Simulation summary

SrCa2Al2Ge2 in Immm | DFT (r2SCAN) | elastic constant (C11) 126 GPa | elastic constant (C12) 15.9 GPa | elastic constant (C13) 24.8 GPa | elastic constant (C22) 82.0 GPa | elastic constant (C23) 24.4 GPa | elastic constant (C33) 114 GPa